| crystal | system | method | remark | reaction energy per molecule relative to the uncoated surface and gas-phase molecules (negative = favorable) [eV] |
|---|---|---|---|---|
| Si(111), with one OH on each top Si atom | ordered monolayer of the aminosilane C22H49NSi (O-H* + R-SiMe2(NMe2) → O-SiMe2R* + HNMe2, R = octadecyl), coverage 3.13 molecules nm⁻², 2 per surface cell | optB88-vdW on rev-vdW-DF2 geometries | not checked against measurements | -2.45 |